Simulation summary

MACE-MPA-0 (machine-learned potential) gives WMo intermetallic (Cmmm) a formation energy of 0.0 eV per atom.
DFT-LDA gives Li2N2SO5 (C2) (remark: doubtful: the cell and its end members may not have kept one structure) an energy of mixing from LiNO3 and LiNS3 in the R-3c structure of 78.38 meV/atom.
GGA-PBEsol gives FePd2Ni4 (C2/m) a shortest distance between two atoms of 2.425 Å.
vdW-DF-cx predicts that the (110) surface of diamond cubic Si (Fd-3m) (11.5 Å film, hydrogen-capped) has an ionization energy of 4.8 eV.
MACE-MPA-0 (machine-learned potential) gives TiZrPbSrO6 (Pmm2) a formation energy of -2.9 eV per atom.
vdW-DF-cx predicts that Na substituting for Hf (site 3 of 4) in Hf4ZrTi2IrSi8 (Pm) (12.5% Na) has a density of states within about 0.4 eV of the Fermi level of 0.415 states/eV per atom.
HSE06@PBE gives Ga_Al in AlIn5P5As (P3m1) (1 out of 4) a computed widest gap near the Fermi level of 1.147 eV and a computed gap between filled and empty levels of 1.147 eV.
rev-vdW-DF2 predicts that a sheet of Ge4S2SeTe (Pm) (1 layer) has an electron effective mass of 0.21 electron masses.
MACE-MPA-0 (machine-learned potential) predicts that the (110) surface of V (Im-3m) (8.4 Å film) has a surface energy of 2.5 J/m². Experiment gives V (bcc, Im-3m) a mean surface energy of 2.5 J/m².
r2SCAN+D3(BJ) predicts that the (11-20) surface of CuPt-ordered GaInAs2 (R3m) (4.2 Å film) has a computed band gap of 1.9 eV. As measured, Ga0.5In0.5As (alloy, F-43m) has a band gap of 0.72 eV (polycrystal, 300 K, direct, n = 5e16 to 2.5e18 cm-3, photoconductivity).
WC predicts that Lu_Y in La3Y intermetallic (P6_3/mmc) (1 out of 6) has a density of states within about 0.4 eV of the Fermi level of 1.724 states/eV per atom.
PBE0@PBE predicts that an ultrathin sheet of PtZrS2Se2 (Pm) (layer count 2) (remark: doubtful) has an electron affinity of 4.4 eV.
GGA-PBEsol gives a neutral C vacancy in Zr2CS MAX phase (P63/mmc) (32-atom cell) (remark: doubtful) a density of states within about 0.4 eV of the Fermi level of 0.331 states/eV per atom.
r2SCAN+D3(BJ) gives F substituting for O (4-fold site) in NaLiNb2O6 (R3) (1 in 24) a substitution energy of 0.1 eV.
DFT-LDA gives the (11-20) surface of delafossite LaCuO2 (R-3m) (5.8 Å film) an electron affinity of 1.9 eV.
vdW-DF-cx predicts that HfTiN2 (P4/mmm) has a density of states within about 0.4 eV of the Fermi level of 0.383 states/eV per atom.